optB88-vdW run on CuSn2GaO4 [C2/m], [001] axis strained uniaxially by +3% finished: energy relative to the unstrained cell = 5.714 meV/atom, uniaxial stress, positive in tension = 4.046 GPa
GGA-PBEsol run on PNO [Cc], (001)-plane biaxial strain: +3%, cell clamped out of plane finished: energy relative to the unstrained cell = 5.615 meV/atom, mean in-plane stress, positive in tension = 2.674 GPa
r²SCAN run on CsAuF6 [R-3m], +1% equibiaxial strain in (0001) finished: energy relative to the unstrained cell = 0.440 meV/atom, mean in-plane stress, positive in tension = 0.366 GPa
GGA-PBEsol run on Li4CuNBrCl [Imm2], +0.5% equibiaxial strain in (010) finished: energy relative to the unstrained cell = 0.291 meV/atom, mean in-plane stress, positive in tension = 0.576 GPa
optPBE-vdW run on AlIn3NP3 [Cm], sheared by +3.6% between the [100] and [010] axes finished: energy relative to the unstrained cell = 2.527 meV/atom, shear stress = 1.019 GPa
GFN1-xTB (tight binding) run on SiGe [P21], -1% uniaxial strain along [100] finished: energy relative to the unstrained cell = 0.848 meV/atom, uniaxial stress, positive in tension = -1.281 GPa
r²SCAN run on chalcopyrite CuBSe2, [110] axis strained uniaxially by -1.5% finished: energy relative to the unstrained cell = 1.785 meV/atom, uniaxial stress, positive in tension = -2.277 GPa
SevenNet-0 (machine-learned potential) run on ordered Mg0.4Cd0.6Se0.6Te0.4 [R3m], [0001] axis strained uniaxially by -1.2% finished: energy relative to the unstrained cell = 0.668 meV/atom, uniaxial stress, positive in tension = -0.564 GPa
r²SCAN+D3(BJ) run on ordered Hf0.5Zr0.5S1.5Se0.5 [Pm], [001] axis strained uniaxially by +2% finished: energy relative to the unstrained cell = 3.749 meV/atom, uniaxial stress, positive in tension = 2.560 GPa
r²SCAN+SOC run on HfAg5 [P4/mmm], +2% equibiaxial strain in (001) (remark: doubtful) finished: energy relative to the unstrained cell = 3.235 meV/atom
r²SCAN+SOC run on ordered In0.25Al0.75As0.5Sb0.5 [R3m], +3% equibiaxial strain in (0001) finished: energy relative to the unstrained cell = 18.96 meV/atom, mean in-plane stress, positive in tension = 3.512 GPa
r²SCAN run on ordered Cd0.5Zn0.5S0.75Te0.25 [R3m], (0001)-plane biaxial strain: -3%, cell clamped out of plane finished: energy relative to the unstrained cell = 18.82 meV/atom, mean in-plane stress, positive in tension = -4.385 GPa
PBEsol+D3 run on Ga2SiTe [I-42d], +2% uniaxial strain along [001] finished: energy relative to the unstrained cell = 1.976 meV/atom, uniaxial stress, positive in tension = 1.291 GPa
GGA-PBEsol run on ordered Ga0.5Al0.5N [P4/mmm], [100] axis strained uniaxially by +1.5% finished: energy relative to the unstrained cell = 2.738 meV/atom, uniaxial stress, positive in tension = 6.534 GPa
r²SCAN run on NiAs-type BaO [P63/mmc], +2% equibiaxial strain in (10-10) finished: energy relative to the unstrained cell = 6.225 meV/atom, mean in-plane stress, positive in tension = 2.567 GPa
r²SCAN run on ordered In0.5Ga0.5As0.25Sb0.75 [Pmm2], +1% equibiaxial strain in (100) finished: energy relative to the unstrained cell = 2.006 meV/atom, mean in-plane stress, positive in tension = 1.049 GPa
PET-OMat-S (machine-learned potential) run on Cd2SnSiP4 [I-4], +2.4% biaxial strain in the (110) plane finished: energy relative to the unstrained cell = 10.36 meV/atom, mean in-plane stress, positive in tension = 2.829 GPa
GGA-PBEsol run on scheelite-type CaMoO4 [I41/a], [001] axis strained uniaxially by +1% finished: energy relative to the unstrained cell = 0.402 meV/atom, uniaxial stress, positive in tension = 1.003 GPa
PET-OMat-S+D3(BJ) (machine-learned potential) run on ordered In0.75Al0.25As [R3m], [11-20] axis strained uniaxially by +1.6% finished: energy relative to the unstrained cell = 1.493 meV/atom, uniaxial stress, positive in tension = 1.133 GPa
r²SCAN+D3(BJ) run on Ti3Si4C7 [R3m], +1% biaxial strain in the (10-10) plane finished: energy relative to the unstrained cell = 3.104 meV/atom, mean in-plane stress, positive in tension = 4.321 GPa
PET-MAD-S 1.6 (machine-learned potential) run on TiMoCu [P4/nmm], +0.75% equibiaxial strain in (100) finished: energy relative to the unstrained cell = 1.159 meV/atom, mean in-plane stress, positive in tension = 1.713 GPa
r²SCAN-L run on zinc blende CdSe, -2% equibiaxial strain in (110) finished: energy relative to the unstrained cell = 5.498 meV/atom, mean in-plane stress, positive in tension = -1.327 GPa
MACE-MPA-0+D3(BJ) (machine-learned potential) run on kesterite Cu2ZnGeS4 [I-4], +3% equibiaxial strain in (110) finished: energy relative to the unstrained cell = 14.46 meV/atom, mean in-plane stress, positive in tension = 4.119 GPa
r²SCAN run on MgTiN2 [R-3m], +3% equibiaxial strain in (0001) finished: energy relative to the unstrained cell = 29.30 meV/atom, mean in-plane stress, positive in tension = 15.50 GPa